We ran HSE06 on K2TiOS2 [C2/c] and found that its theoretical band gap is 2.56 eV. We ran HSE06 on CoPt3O6 [Cmmm, No. 65] and found that its theoretical band gap is 1.28 eV.